Calculated properties

| crystal | system | method | remark | result |
|---|---|---|---|---|
| the gas-phase reaction InMe2(OSiH3) → InMe2 + OSiH3 | - | PBE0-D3(BJ) | not checked against measurements | bond dissociation enthalpy at 298 K 400.1 kJ/mol; reaction entropy at 298 K and 1 bar 155 J/(mol K) |
| gas-phase reaction SnCl2(OMe2) → SnCl2 + Me2O | - | CCSD(T)//PBE0-D3(BJ) | not checked against measurements | bond dissociation enthalpy at 298 K 71.9 kJ/mol |
| the gas-phase reaction SnEt3 → SnEt2 + Et | - | r²SCAN-D4//PBE0-D3(BJ) | - | bond dissociation enthalpy at 298 K 145.9 kJ/mol |
| gas-phase reaction RuO2 → RuO + O | - | ωB97M-V//PBE0-D3(BJ) | not checked against measurements; spin-orbit coupling is treated only roughly | bond dissociation enthalpy at 298 K 514.5 kJ/mol; Gibbs energy of reaction at 298 K and 1 bar 475 kJ/mol; Gibbs energy of reaction at 500 K and 1 bar 447 kJ/mol; Gibbs energy of reaction at 700 K and 1 bar 418 kJ/mol |
| the gas-phase reaction Hf(OMe)4(py) → Hf(OMe)4 + pyridine | py: pyridine | ωB97M-V//PBE0-D3(BJ) | not checked against measurements | bond dissociation enthalpy at 298 K 66.7 kJ/mol; Gibbs energy of reaction at 298 K and 1 bar 18 kJ/mol; Gibbs energy of reaction at 500 K and 1 bar -16 kJ/mol; Gibbs energy of reaction at 700 K and 1 bar -49 kJ/mol |
| gas-phase reaction Ti(vinyl)(OMe)3 → Ti(OMe)3 + vinyl | - | ωB97M(2)//PBE0-D3(BJ) | not checked against measurements | bond dissociation enthalpy at 298 K 276.1 kJ/mol |
| gas-phase reaction CuCl(PMe3) → CuCl + PMe3 | - | CCSD(T)//PBE0-D3(BJ) | - | bond dissociation enthalpy at 298 K 234.2 kJ/mol |
| gas-phase reaction WCl4(NH2)2 → WCl3(NH2)2 + Cl | - | r²SCAN-D4//PBE0-D3(BJ) | - | bond dissociation enthalpy at 298 K 232.2 kJ/mol |